First-principles data

We ran PET-OMat-S (machine-learned potential) on CoIrRu (Imm2) and found that its mean atomic volume is 13.0 Å3/atom.

We ran revPBE on Al4AsP2Sb (P-42m) (-3.6% uniaxial strain along [110]) and found that its calculated E_g (direct) is 0.322 eV.

When O2SrZn (P3m1) (at 0.5 GPa) is calculated with CHGNet 0.3.0 (machine-learned potential), the bulk modulus B is 84 GPa.

When Mg2S5SeZn4 (P3m1) is calculated with PBE, the CBM effective mass is 0.18 m_0.

When In2SeTe (P3m1) is calculated with rev-vdW-DF2, the ΔE_f is -0.37 eV per atom.

We ran EAM (force field) on Co2NiPt3 (Cmmm) and found that its bulk modulus B is 228 GPa.

When HfN4TaTi2 (P3m1) is calculated with PET-OMAD-S (machine-learned potential), the lowest zone-center optical phonon frequency (negative if imaginary) is 49.88 cm-1.

When a sheet of PtSe2 is calculated with HSE06, the VBM depth below vacuum is 6.22 eV.

We ran r2SCAN on CdHgTe2 (Pmc2_1) (+1.2% uniaxial strain along [100]) and found that its d_max from Cd to its first coordination shell is 2.847 Å and its mean ε_trans is -0.406 %.

We ran WC on Ge3MnNi4 (I4/mmm) (on the lattice of Ni4MnCu3) and found that its net spin moment is 0.38 Bohr magnetons per atom.

When monoclinic InSe is calculated with PET-OMat-S+D3(BJ) (machine-learned potential), the mean atomic volume is 25.2 Å3/atom.

We ran PET-OMat-S (machine-learned potential) on GeSiV (F222) (remark: without LO-TO splitting) and found that its maximum zone-center phonon frequency (no LO-TO splitting) is 396 cm-1.